First-principles data

tetragonal LuAgO (P4/nmm) | MACE-MPA-0 (machine-learned potential) (remark: without LO-TO splitting) | ω_max(Γ) 498 cm-1
orthorhombic Ti3Se (Cmcm), same cell size and shape as Ti3S | HSE (remark: without LO-TO splitting) | ω_max(Γ) 363 cm-1
orthorhombic HfNb2Mn (Immm) | r²SCAN (remark: without LO-TO splitting) | ω_max(Γ) 247 cm-1
rhombohedral Ti2Ge5C7 (R3m), (0001)-plane biaxial strain: -1.2% | GGA-PBEsol (remark: without LO-TO splitting) | ω_max(Γ) 770 cm-1
monoclinic PbMgSSe (C2/m) | r²SCAN (remark: without LO-TO splitting) | ω_max(Γ) 344 cm-1
monoclinic CaMgYWO6 (Cm) | r²SCAN (remark: without LO-TO splitting) | ω_max(Γ) 773 cm-1
Ba2LaRuO6 (P-1), at 8 GPa | PET-OMat-S (machine-learned potential) (remark: not the ground state; without LO-TO splitting) | ω_max(Γ) 754 cm-1
SrCuSeF (P4/nmm), +1% uniaxial strain along [110] | r²SCAN (remark: without LO-TO splitting) | ω_max(Γ) 307 cm-1
tetragonal TiZn2Si (P4/mmm), (001)-plane biaxial strain: -2% | LDA (remark: without LO-TO splitting) | ω_max(Γ) 383 cm-1
tetragonal cobalt disilicide (P4/mmm) | rVV10 (remark: without LO-TO splitting) | ω_max(Γ) 500 cm-1
orthorhombic ordered Sc0.4Ga0.6N (Imm2) | PET-MAD-S 1.6 (machine-learned potential) (remark: without LO-TO splitting) | ω_max(Γ) 688 cm-1
orthorhombic Ti6Nb2VZn3 (Cmmm) | GGA-PBEsol (remark: without LO-TO splitting) | ω_max(Γ) 258 cm-1
MgCd2Zn4O7 (Cm), -0.5% biaxial strain in the (001) plane | r²SCAN (remark: without LO-TO splitting) | ω_max(Γ) 554 cm-1
monoclinic Al4B2N4AsP (Cm) | PET-OMat-S (machine-learned potential) (remark: without LO-TO splitting) | ω_max(Γ) 775 cm-1
fergusonite lutetium orthotantalate (C2/c), (001)-plane biaxial strain: -0.8% | r²SCAN (remark: without LO-TO splitting) | ω_max(Γ) 831 cm-1
Pb5SnS5Te (P3m1), -1% biaxial strain in the (11-20) plane | rVV10 (remark: without LO-TO splitting) | ω_max(Γ) 232 cm-1